crystal & symmetry & case & functional & result \\
\hline
adsorbate-free W (110) facet & - & surface W atom (bonded to 10 W, and to N of the adsorbate; 0.1 Å above the adsorbate-free surface's top heavy atom) beside intact adsorbed trimethyl(pyrrolidino)silane, at a coverage of 0.88/nm² & r2SCAN on r2SCAN+rVV10 geometries & Bader effective charge of tungsten in the ground state 0.18 e; Bader charge of W with the core hole (hole charge included) -0.39 e \\
Ta4N5 & I4/m & point defect W_Ta & r2SCAN & partial charge on tungsten from Bader analysis 1.72 e; W site moment, m(W) 0 μ_B; relaxation volume -1.0 Å³; shortest W-N interatomic distance 2.08 Å \\